Formula; Space group; Theory; Result
Ba2AsBr; R-3m, #166; r2SCAN+rVV10; "change of the mean refractive index with pressure 36.07 10⁻³ per GPa; largest stress-optic coefficient 14.67 per TPa; largest acousto-optic figure of merit for longitudinal sound 81.37 10⁻¹⁵ s³/kg; largest Brillouin figure n⁷p²/ρv 1079 10⁻⁹ m² s/kg"
K2TiCl6; I4/m, #87; r2SCAN+rVV10; "change of the mean refractive index with pressure 48.18 10⁻³ per GPa; largest stress-optic coefficient 49.3 per TPa; largest acousto-optic figure of merit for longitudinal sound 81.39 10⁻¹⁵ s³/kg; largest Brillouin figure n⁷p²/ρv 704.3 10⁻⁹ m² s/kg"
Cs3CdI5; I4/mcm, #140; r2SCAN+rVV10; "change of the mean refractive index with pressure 63.89 10⁻³ per GPa; largest stress-optic coefficient 12 per TPa; largest acousto-optic figure of merit for longitudinal sound 70.69 10⁻¹⁵ s³/kg; largest Brillouin figure n⁷p²/ρv 427.4 10⁻⁹ m² s/kg"
Cd2P3Cl; C2/c; r2SCAN+rVV10; "change of the mean refractive index with pressure 13.26 10⁻³ per GPa; largest stress-optic coefficient 30.1 per TPa; largest acousto-optic figure of merit for longitudinal sound 21.26 10⁻¹⁵ s³/kg; largest Brillouin figure n⁷p²/ρv 1030.2 10⁻⁹ m² s/kg"
CsCl-type CsI; -; r2SCAN+rVV10; "change of the mean refractive index with pressure 42.35 10⁻³ per GPa; largest stress-optic coefficient 15.11 per TPa; largest acousto-optic figure of merit for longitudinal sound 38.5 10⁻¹⁵ s³/kg"
KInTe2; I4/mcm; r2SCAN+rVV10; "change of the mean refractive index with pressure 64.83 10⁻³ per GPa; largest stress-optic coefficient 46.48 per TPa; largest acousto-optic figure of merit for longitudinal sound 114.93 10⁻¹⁵ s³/kg; largest Brillouin figure n⁷p²/ρv 2026 10⁻⁹ m² s/kg"
CsAg2PS4; C2, #5; r2SCAN+rVV10; "change of the mean refractive index with pressure 99.35 10⁻³ per GPa; largest stress-optic coefficient 116.41 per TPa; largest acousto-optic figure of merit for longitudinal sound 816 10⁻¹⁵ s³/kg; largest Brillouin figure n⁷p²/ρv 2967.8 10⁻⁹ m² s/kg"
YMg2SbO6; R3, #146; r2SCAN; "change of the mean refractive index with pressure -0.53 10⁻³ per GPa; largest stress-optic coefficient 3.92 per TPa; largest acousto-optic figure of merit for longitudinal sound 0.45 10⁻¹⁵ s³/kg; largest Brillouin figure n⁷p²/ρv 14.7 10⁻⁹ m² s/kg"
Pb2HgO3; C2/c, #15; r2SCAN+rVV10; "change of the mean refractive index with pressure 63.94 10⁻³ per GPa; largest stress-optic coefficient 62.85 per TPa; largest acousto-optic figure of merit for longitudinal sound 250.81 10⁻¹⁵ s³/kg; largest Brillouin figure n⁷p²/ρv 1556 10⁻⁹ m² s/kg"
K4Hf3Se14; C2/c, #15; r2SCAN+rVV10; "change of the mean refractive index with pressure 77.55 10⁻³ per GPa; largest stress-optic coefficient 82.5 per TPa; largest acousto-optic figure of merit for longitudinal sound 253.98 10⁻¹⁵ s³/kg; largest Brillouin figure n⁷p²/ρv 2684.3 10⁻⁹ m² s/kg"
Ba2NH; R-3m, #166; r2SCAN+rVV10; "change of the mean refractive index with pressure 34.28 10⁻³ per GPa; largest stress-optic coefficient 65.02 per TPa; largest acousto-optic figure of merit for longitudinal sound 72.6 10⁻¹⁵ s³/kg; largest Brillouin figure n⁷p²/ρv 2804.1 10⁻⁹ m² s/kg"
RaHI; P4/nmm; r2SCAN+rVV10; "change of the mean refractive index with pressure 25.07 10⁻³ per GPa; largest stress-optic coefficient 10.76 per TPa; largest acousto-optic figure of merit for longitudinal sound 35.7 10⁻¹⁵ s³/kg"
cubic perovskite CsCaBr3; Pm-3m; r2SCAN+rVV10; "change of the mean refractive index with pressure 20.32 10⁻³ per GPa; largest stress-optic coefficient 2.9 per TPa; largest acousto-optic figure of merit for longitudinal sound 8.94 10⁻¹⁵ s³/kg; largest Brillouin figure n⁷p²/ρv 153.2 10⁻⁹ m² s/kg"
CaHI; P4/nmm, #129; r2SCAN+rVV10; "change of the mean refractive index with pressure 48.00 10⁻³ per GPa; largest stress-optic coefficient 35.51 per TPa; largest acousto-optic figure of merit for longitudinal sound 187.86 10⁻¹⁵ s³/kg; largest Brillouin figure n⁷p²/ρv 632 10⁻⁹ m² s/kg"
Cs4TeS5; P1, #1; r2SCAN+rVV10; "change of the mean refractive index with pressure 82.86 10⁻³ per GPa; largest stress-optic coefficient 77.7 per TPa; largest acousto-optic figure of merit for longitudinal sound 261.35 10⁻¹⁵ s³/kg; largest Brillouin figure n⁷p²/ρv 2754.7 10⁻⁹ m² s/kg"
Rb6CdBr8F32; P422, #89; r2SCAN+rVV10; "change of the mean refractive index with pressure 16.34 10⁻³ per GPa; largest stress-optic coefficient 47.7 per TPa; largest acousto-optic figure of merit for longitudinal sound 17.63 10⁻¹⁵ s³/kg; largest Brillouin figure n⁷p²/ρv 220.5 10⁻⁹ m² s/kg"
Na3H3TeSe2; P3m1, #156; r2SCAN+rVV10; "change of the mean refractive index with pressure 30.72 10⁻³ per GPa; largest stress-optic coefficient 80.2 per TPa; largest acousto-optic figure of merit for longitudinal sound 29.59 10⁻¹⁵ s³/kg; largest Brillouin figure n⁷p²/ρv 558.2 10⁻⁹ m² s/kg"
Cs2ZnTe2; Ibam, #72; r2SCAN+rVV10; "change of the mean refractive index with pressure 31.23 10⁻³ per GPa; largest acousto-optic figure of merit for longitudinal sound 39.29 10⁻¹⁵ s³/kg; largest Brillouin figure n⁷p²/ρv 454 10⁻⁹ m² s/kg"
K2NaBP2; Immm, #71; r2SCAN+rVV10; "change of the mean refractive index with pressure 13.79 10⁻³ per GPa; largest stress-optic coefficient 77.72 per TPa; largest acousto-optic figure of merit for longitudinal sound 22.79 10⁻¹⁵ s³/kg"
Cs3AgO; P63/mmc; r2SCAN+rVV10; "change of the mean refractive index with pressure 86.09 10⁻³ per GPa; largest stress-optic coefficient 20.36 per TPa; largest acousto-optic figure of merit for longitudinal sound 137.96 10⁻¹⁵ s³/kg; largest Brillouin figure n⁷p²/ρv 1164 10⁻⁹ m² s/kg"
NaHS; R3m; r2SCAN+rVV10; "change of the mean refractive index with pressure 17.82 10⁻³ per GPa; largest stress-optic coefficient 58.8 per TPa; largest acousto-optic figure of merit for longitudinal sound 9.65 10⁻¹⁵ s³/kg; largest Brillouin figure n⁷p²/ρv 350.3 10⁻⁹ m² s/kg"
Cs3BeI4Br; I4/mcm, #140; r2SCAN; "change of the mean refractive index with pressure 57.96 10⁻³ per GPa; largest stress-optic coefficient 13.55 per TPa; largest acousto-optic figure of merit for longitudinal sound 62.02 10⁻¹⁵ s³/kg; largest Brillouin figure n⁷p²/ρv 328.4 10⁻⁹ m² s/kg"
SrZnSiSe4; I222, #23; r2SCAN+rVV10; "change of the mean refractive index with pressure 28.90 10⁻³ per GPa; largest stress-optic coefficient 16.1 per TPa; largest acousto-optic figure of merit for longitudinal sound 44.36 10⁻¹⁵ s³/kg; largest Brillouin figure n⁷p²/ρv 1200 10⁻⁹ m² s/kg"
NaSbO2; C2/c, #15; r2SCAN+rVV10; "change of the mean refractive index with pressure 28.80 10⁻³ per GPa; largest stress-optic coefficient 62.4 per TPa; largest acousto-optic figure of merit for longitudinal sound 109.24 10⁻¹⁵ s³/kg; largest Brillouin figure n⁷p²/ρv 1753.5 10⁻⁹ m² s/kg"
β-VO(PO4); Pnma; r2SCAN+rVV10; "change of the mean refractive index with pressure 18.32 10⁻³ per GPa; largest stress-optic coefficient 11.52 per TPa; largest acousto-optic figure of merit for longitudinal sound 30 10⁻¹⁵ s³/kg; largest Brillouin figure n⁷p²/ρv 1094.7 10⁻⁹ m² s/kg"
Rb2MgSiSe4; C2, #5; r2SCAN+rVV10; "change of the mean refractive index with pressure 47.54 10⁻³ per GPa; largest stress-optic coefficient 27.7 per TPa; largest acousto-optic figure of merit for longitudinal sound 69.98 10⁻¹⁵ s³/kg; largest Brillouin figure n⁷p²/ρv 687 10⁻⁹ m² s/kg"
PbSnW2O8; P1, #1; r2SCAN+rVV10; "change of the mean refractive index with pressure 27.03 10⁻³ per GPa; largest acousto-optic figure of merit for longitudinal sound 86.9 10⁻¹⁵ s³/kg; largest Brillouin figure n⁷p²/ρv 1165.7 10⁻⁹ m² s/kg"
BaAl2TeI6; P1, #1; r2SCAN; "change of the mean refractive index with pressure 131.13 10⁻³ per GPa; largest stress-optic coefficient 50.33 per TPa; largest acousto-optic figure of merit for longitudinal sound 313.64 10⁻¹⁵ s³/kg; largest Brillouin figure n⁷p²/ρv 1190.3 10⁻⁹ m² s/kg"
ZnI2; I-42d, #122; r2SCAN+rVV10; "change of the mean refractive index with pressure 73.89 10⁻³ per GPa; largest stress-optic coefficient 47.1 per TPa; largest acousto-optic figure of merit for longitudinal sound 118.49 10⁻¹⁵ s³/kg; largest Brillouin figure n⁷p²/ρv 1046.5 10⁻⁹ m² s/kg"
TlBa2PaO6; C2/m, #12; r2SCAN; "change of the mean refractive index with pressure -2.89 10⁻³ per GPa; largest stress-optic coefficient 18.16 per TPa; largest acousto-optic figure of merit for longitudinal sound 2.60 10⁻¹⁵ s³/kg; largest Brillouin figure n⁷p²/ρv 62.9 10⁻⁹ m² s/kg"
NbV2O6(PO4); P4/n, #85; r2SCAN+rVV10; "change of the mean refractive index with pressure 21.78 10⁻³ per GPa; largest stress-optic coefficient 10.42 per TPa; largest acousto-optic figure of merit for longitudinal sound 39.3 10⁻¹⁵ s³/kg; largest Brillouin figure n⁷p²/ρv 1102.5 10⁻⁹ m² s/kg"
Li3PH2; P4mm, #99; r2SCAN+rVV10; "change of the mean refractive index with pressure 22.82 10⁻³ per GPa; largest stress-optic coefficient 22.7 per TPa; largest acousto-optic figure of merit for longitudinal sound 40.3 10⁻¹⁵ s³/kg; largest Brillouin figure n⁷p²/ρv 1989 10⁻⁹ m² s/kg"